{"formula": "InGaPSb", "sg": "P2221", "case": "on the lattice of InAlPSb", "xc": "DFT (PBEsol)", "compression modulus [GPa]": 56}